First-principles data

[HISS] orthorhombic Y2FeIrGa4 (Amm2), (010)-oriented surface, t_film = 8.4 Å (remark: not the ground state): density of states within about 0.2 eV of the Fermi level = 0.353 states/eV per atom, spin polarisation near the Fermi level = -0.34 %, largest spin moment on one atom = 3.132 μB
[SG4] Ir2RhAl8, thin (001)-oriented layer, ~11 Å thick, indexed on the ordered crystal's axes, outermost Al replaced by Pt: density of states within about 0.2 eV of the Fermi level = 0.529 states/eV per atom
[SOGGA] hexagonal CoAl6Ge2 (P-62m): density of states within about 0.2 eV of the Fermi level = 0.235 states/eV per atom
[DFT (r2SCAN)] rhombohedral LaYBi2 (R-3m), (11-20)-oriented surface, t_film = 11.3 Å: density of states within about 0.2 eV of the Fermi level = 0.296 states/eV per atom
[DFT (r2SCAN)] monoclinic MnFe2Ni3 (C2/m), (100)-oriented surface, t_film = 11.1 Å: density of states within about 0.2 eV of the Fermi level = 0.857 states/eV per atom, spin polarisation near the Fermi level = -65.40 %, largest spin moment on one atom = 3.692 μB
[hybrid DFT (HSE06)] monoclinic Ca4PdIn (C2/c), (001)-oriented surface, t_film = 5.6 Å: density of states within about 0.2 eV of the Fermi level = 0.553 states/eV per atom
[DFT (PBEsol)] CaY4Pt5 (P4/mmm), (101) surface, 6.8 Å film: density of states within about 0.2 eV of the Fermi level = 0.518 states/eV per atom
[DFT (PBEsol)] trigonal InAlNSb (P3m1): density of states within about 0.2 eV of the Fermi level = 0.242 states/eV per atom
[DFT (PBEsol)] tetragonal BaMg2Si2 (I4/mmm), (100)-oriented surface, t_film = 6.9 Å: density of states within about 0.2 eV of the Fermi level = 0.525 states/eV per atom
[DFT (PBEsol)] orthorhombic BaSr2Ga2Si2 (Immm), (100)-oriented surface, t_film = 10.4 Å: density of states within about 0.2 eV of the Fermi level = 0.806 states/eV per atom
[DFT (LDA)] tetragonal VGa3 (I4/mmm), (100)-oriented surface, t_film = 5.5 Å (remark: doubtful: the cell may not be fully relaxed): density of states within about 0.2 eV of the Fermi level = 0.817 states/eV per atom, spin polarisation near the Fermi level = -8.20 %, largest spin moment on one atom = 1.112 μB
[DFT (r2SCAN)] Sc5MoN6 (C2/m), (010) surface, 14.0 Å film: density of states within about 0.2 eV of the Fermi level = 0.442 states/eV per atom
[vdW-DF-cx] trigonal Pt2Al3 (P-3m1), (11-20)-oriented surface, t_film = 6.3 Å (remark: doubtful): density of states within about 0.2 eV of the Fermi level = 0.317 states/eV per atom
[vdW-DF3-opt1] GaN, (110) film, about 8 Å thick, with In for the outermost Ga: density of states within about 0.2 eV of the Fermi level = 0.156 states/eV per atom
[DFT (PBEsol)] hexagonal CaHgSn (P63mc), (10-10)-oriented surface, t_film = 4.2 Å: density of states within about 0.2 eV of the Fermi level = 0.538 states/eV per atom
[DFT (LDA)] orthorhombic Sc2Se (Pnma), (100)-oriented surface, t_film = 7.2 Å: density of states within about 0.2 eV of the Fermi level = 1.184 states/eV per atom
[DFT (PBEsol)] triclinic In6HgTe4 (P-1), (110)-oriented surface, t_film = 12.1 Å: density of states within about 0.2 eV of the Fermi level = 0.260 states/eV per atom
[DFT (PBEsol)] rhombohedral Y2Pd6B (R-3m): density of states within about 0.2 eV of the Fermi level = 0.439 states/eV per atom
[DFT (PBEsol)] trigonal PtNi5 (P-3m1), (10-10)-oriented surface, t_film = 4.4 Å: density of states within about 0.2 eV of the Fermi level = 1.843 states/eV per atom, spin polarisation near the Fermi level = -74.35 %, largest spin moment on one atom = 0.814 μB
[hybrid DFT (HSE06)] tetragonal YRu2Ge2 (I4/mmm), (100)-oriented surface, t_film = 4.2 Å: density of states within about 0.2 eV of the Fermi level = 0.763 states/eV per atom
[MGGAC] orthorhombic La2Ni2Au (Cmmm), (100)-oriented surface, t_film = 7.8 Å: density of states within about 0.2 eV of the Fermi level = 0.778 states/eV per atom
[HSEsol] hexagonal Y3PdAl3Si2 (P-62m): density of states within about 0.2 eV of the Fermi level = 0.327 states/eV per atom
[hybrid DFT (HSE06)] Sc5IrNi4 (P4/mmm), (101) surface, 9.2 Å film: density of states within about 0.2 eV of the Fermi level = 0.444 states/eV per atom
[SG4] tetragonal ZrRhAg2 (I4/mmm): density of states within about 0.2 eV of the Fermi level = 0.269 states/eV per atom, mean Fermi velocity = 6.138 10⁵ m/s, shear modulus (Hill average) = 59.64 GPa, Young's modulus (Hill average) = 159.3 GPa, elastic constant C11 = 226.3 GPa, elastic constant C12 = 177.2 GPa